Simulation summary

MgMn₂Al₅ in I4/mmm
functional: LDA
density of electronic states g(E) within roughly 0.4 eV on either side of the Fermi level: 0.596 states/eV per atom
max. atomic spin moment ms: 1.932 μ_B

Sn₃VSe₃Te₅ in P3m1, fixed Mo₃VSe₃Te₅ cell
functional: BEEF-vdW
density of electronic states g(E) within roughly 0.4 eV on either side of the Fermi level: 0.625 states/eV per atom
spin polarisation of the electronic states near the Fermi level: -4.28 %
max. atomic spin moment ms: 0.780 μ_B

AgSn₂InTe₄ in Imma, Imma site ordering, fraction of unlike pairs = 46%
functional: PBEsol
density of electronic states g(E) within roughly 0.4 eV on either side of the Fermi level: 0.369 states/eV per atom
energy relative to the ordered P2/m structure: -0.802 meV per atom

Hf₈Ni₄As₃P in Cm, (001) biaxial strain, ε = +1.5%
functional: MGGAC
density of electronic states g(E) within roughly 0.4 eV on either side of the Fermi level: 0.616 states/eV per atom

Sb2AsTe in C2/m, P2/m order with 50% unlike pairs
functional: HSE06
remark: doubtful: a label or description may not fit the structure that was computed
density of electronic states g(E) within roughly 0.4 eV on either side of the Fermi level: 0.514 states/eV per atom

ScNb₂O₆ in P2₁
functional: PBEsol
density of electronic states g(E) within roughly 0.4 eV on either side of the Fermi level: 0.394 states/eV per atom

SbSe2 in Pa-3
functional: r²SCAN+rVV10
density of electronic states g(E) within roughly 0.4 eV on either side of the Fermi level: 0.752 states/eV per atom

Sc₃C₂Ge in P6₃/mmc, (11-20) biaxial strain, ε = -2.25%
functional: LDA
density of electronic states g(E) within roughly 0.4 eV on either side of the Fermi level: 0.604 states/eV per atom

Co₆Sn₅Al in Cmmm, fixed Co₆Ga₅Al cell
functional: r²SCAN+rVV10
density of electronic states g(E) within roughly 0.4 eV on either side of the Fermi level: 0.749 states/eV per atom

CoRh6Ag in P4/mmm
functional: HSE06
remark: not the ground state
density of electronic states g(E) within roughly 0.4 eV on either side of the Fermi level: 0.812 states/eV per atom
max. atomic spin moment ms: 2.484 μ_B

TaMoCN in P3m1, (0001) biaxial strain, ε = +1%
functional: OFR2
density of electronic states g(E) within roughly 0.4 eV on either side of the Fermi level: 0.427 states/eV per atom

BaAuAl in Pnma
functional: r2SCAN
density of electronic states g(E) within roughly 0.4 eV on either side of the Fermi level: 0.548 states/eV per atom

FeNi7B4 in Cmm2
functional: LDA (VWN)
density of electronic states g(E) within roughly 0.4 eV on either side of the Fermi level: 0.713 states/eV per atom
spin polarisation of the electronic states near the Fermi level: -9.30 %
max. atomic spin moment ms: 1.416 μ_B

Zr₃NbMg₂C₂ in P-6m2
functional: PBEsol
density of electronic states g(E) within roughly 0.4 eV on either side of the Fermi level: 0.693 states/eV per atom
maximum zone-centre phonon frequency ω_max of the modelled cell: 602.5 1/cm
energy per atom referenced to the P3m1-ordered phase with 17% unlike pairs: -6.991 meV per atom

1T''-vanadium ditelluride in C2/m
functional: r²SCAN+rVV10
density of electronic states g(E) within roughly 0.4 eV on either side of the Fermi level: 0.587 states/eV per atom

Ni₂Se₃S in C2/m, (010) biaxial strain, ε = +1.5%
functional: r²SCAN-L
density of electronic states g(E) within roughly 0.4 eV on either side of the Fermi level: 0.473 states/eV per atom

Ru₂BC in P-6m2
functional: vdW-DF-cx
density of electronic states g(E) within roughly 0.4 eV on either side of the Fermi level: 0.388 states/eV per atom

Mn2Ge in P63/mmc, no spin
functional: PBEsol+SOC
density of electronic states g(E) within roughly 0.4 eV on either side of the Fermi level: 1.875 states/eV per atom
E − EFM (FM-initialized reference): 237.3 meV per Mn atom

Fe₃PtPdNi₇ in Pmmm
functional: AM05
density of electronic states g(E) within roughly 0.4 eV on either side of the Fermi level: 0.915 states/eV per atom
spin polarisation of the electronic states near the Fermi level: -59.62 %
max. atomic spin moment ms: 2.965 μ_B

Cr4Fe2AlGa in Pmmn, -3% biaxial strain in the (010) plane, other dimensions held
functional: r2SCAN
density of electronic states g(E) within roughly 0.4 eV on either side of the Fermi level: 0.661 states/eV per atom
avg. in-plane stress (+ = tension): -20.72 GPa

Y5O7 in C2/m
functional: r2SCAN
density of electronic states g(E) within roughly 0.4 eV on either side of the Fermi level: 0.124 states/eV per atom

Ti₃Rh₆SnGe₂ in Immm
functional: PBEsol
density of electronic states g(E) within roughly 0.4 eV on either side of the Fermi level: 0.535 states/eV per atom

HfTiAg₁₀ in I4/mmm
functional: BEEF-vdW
density of electronic states g(E) within roughly 0.4 eV on either side of the Fermi level: 0.581 states/eV per atom

Ag12In3Bi in Im-3m, -1.2% uniaxial strain along [001]
functional: BLYP
remark: doubtful: the k-mesh, or the interpolation on it, may be too coarse
density of electronic states g(E) within roughly 0.4 eV on either side of the Fermi level: 0.308 states/eV per atom